[r²SCAN with semicore states] amorphous In-Zn-O with In:Zn = 2:1, O atom (bonded to 4 In at 2.09 to 2.35 Å) (the higher in coupling of 2 such), defect-free quenched configuration #7 (remark: such values missed their lab check; a learned potential made the glass): C_Q (e²qQ/h) of ¹⁷O = 2.28 MHz
[rev-vdW-DF2] Hf(cyclo[CCHCHCHCH])(N(CH3)2)3 adsorbed on Hf/N-terminated HfN(100) (remark: an adsorbate's ring lies on the surface, and has nearly left its metal): shortest adsorbate-to-substrate Hf–N bond distance = 2.46 Å, minimum Hf(ads)-Hf(surf) bond distance = 3.08 Å, shortest adsorbate-to-substrate N–Hf bond distance = 2.32 Å, shortest adsorbate-to-substrate C–Hf bond distance = 2.41 Å, longest Hf-N bond length in the adsorbate = 2.25 Å, longest C-N bond length in the adsorbate = 1.48 Å
[DFT (r2SCAN)] monoclinic HfO2 (P21/c), Ca on Hf's site next to interstitial Li, charge -1, atom: Ca with 7 O at 2.22 to 2.41 Å and 1 Li at 2.33 Å, part of the defect: ground-state q_Bader(Ca) = 1.52 e
[PBEsol on r²SCAN geometries] tetragonal IrO₂ (iridium(IV) oxide) (P4₂/mnm), oxygen-site antimony (remark: not checked against measurements): heat of solution of antimony (references: bulk Sb, O₂) = 7.40 eV
[hybrid DFT (HSE06)] an O vacancy in amorphous In-Sn oxide (In:Sn = 1:1), mean over 3 sites with 1 In + 2 Sn around the O site, Fermi level at the conduction band minimum, against ½O2 (remark: a learned potential made the glass; not checked against measurements; some of its traps are shallow in r2SCAN, and may ionise in a larger cell): E_form, charge state 0 = 3.04 eV
[DFT (r2SCAN)] cubic Cu (copper) (Fm3̄m), brittle cleavage along a (100) sheet of Zr solutes occupying Cu lattice sites, 3.92 Zr atoms/nm² (1 per 4 primitive surface cells), charge-neutral supercell, cleaved between atomic layers 1.79 Å apart, Zr on the relaxed cleavage surface: Zr Bader charge = 1.41 e, nearest Zr–Cu separation = 2.593 Å, height h_Zr above the highest host surface atom = 0.43 Å
[r²SCAN+rVV10//rev-vdW-DF2] the reaction Ir(C2H4)2(Cp)* + H* → Ir(C2H4)2* + CpH* on Ir(211) (remark: the same calculation in rev-vdW-DF2 missed its lab check; an adsorbate's ring lies on the surface, and has nearly left its metal; a lower path, on which other bonds change too, may exist; the path's real top is probably higher; only an estimate, as no saddle converged): barrier height from the separately adsorbed reactants = 2.04 eV
[PBEsol ΔSCF on r²SCAN+rVV10 geometries] bare (110) face of GaAs, C atom (in C2H6Al; bonded to 3 H and Al; C-Al 1.95 Å) of the adsorbed product of the step AlMe3 → AlMe2* + Me*, adsorption density 0.74 nm⁻² (remark: not checked against measurements; the product may have lower forms): C 1s XPS chemical shift vs. gas-phase Al(CH3)3 (its C bonded to 3 H and Al) = -1.17 eV
[ωB97M-V/SMD//B3LYP-D4 with no outer waters] [Co(C₂H₄NO₂)₃]⁻ anion in water, octahedral, quartet, ligand bound by 3 amine N and 3 carboxyl O; ligand, in any protonation state: glycinate: IAO-derived charge on the cobalt atom = 1.35 e, mean intrinsic atomic orbital charge per glycinate ligand = -0.78 e, IAO charge on the most positive H = 0.326 e, Co spin population = 2.76
[RPBE//rev-vdW-DF2] reaction Mo(CH2CHCH2)Cp(CO)2* → Mo(CH2CHCH2)Cp(CO)* + CO* on Mo(321) precovered with 1.8 CH2CHCH2 per nm², surface cell area 1.67 nm² (remark: the layer rearranges into a higher form than its reference, and a lower one may exist; the search may have missed a lower arrangement of the layer): E_TS − E(gas-phase reactant) = -0.93 eV, difference in gas-referenced transition-state energy between the covered and clean surfaces (covered − clean) = 1.05 eV
[DFT (r2SCAN)] amorphous In-Ga-Zn oxide (In:Ga:Zn = 2:1:2), O atom (neighbours Ga at 1.83 Å (which has 4 O), Zn at 1.91 Å (4 O), Zn at 1.97 Å (4 O); 3.27 Å from the defect) at an O vacancy holding one H (charge +1; as H on metal; the missing O was bonded to 1 In, 1 Ga and 1 Zn; nearest metals Ga at 1.7 Å, In at 2.3 Å, Zn at 2.4 Å, In at 3.3 Å and Zn at 3.3 Å) (remark: not checked against measurements; a learned potential made the glass; without the cell's charged background, about 0.2 eV higher per unit of positive charge; with the core hole its sign may differ): initial-state O 1s core-level binding energy shift relative to the O average in the defect-free film = -0.24 eV, defect-induced initial-state shift in the O 1s binding energy of the same atom = -0.76 eV
[r²SCAN + T-matrix] diamond-cubic Ge (Fd-3m), Ni on Ge's site, neutral (remark: not checked against measurements; rough, as its electronic state depends on the k-points): lowest frequency of resonant phonon scattering, identified from phase shifts, sharp or broad = 0.94 THz